Compound, Method, Remark, Result
reaction Al(CH3CH(CH2)CH3)3Cl* + Cu* → Al(CH3CH(CH2)CH3)2Cl* + Cu(CH3CH(CH2)CH3)* on Al-terminated θ-CuAl2(001), rev-vdW-DF2, "the saddle is only one stage's, and another may be higher; DFT didn't follow the whole path; the saddle is mainly another motion than the bond's breaking", breaking Al-C bond distance at the TS 2.58 Å; carbon-copper distance in the activated complex (bond being formed) 1.97 Å; magnitude of the TS imaginary frequency with the slab atoms held fixed 60 1/cm; Bader charge on the adsorbate in the transition state (net) -1.07 e; E_ZPE(TS) − E_ZPE(IS) 0.01 eV
the reaction Al(CH3)Br* → AlBr* + CH3* on Al-terminated Al3Ti(110), rev-vdW-DF2, -, breaking Al-C bond distance at the TS 2.57 Å; magnitude of the TS imaginary frequency with the slab atoms held fixed 76 1/cm; Bader charge on the adsorbate in the transition state (net) -0.86 e; E_ZPE(TS) − E_ZPE(IS) -0.01 eV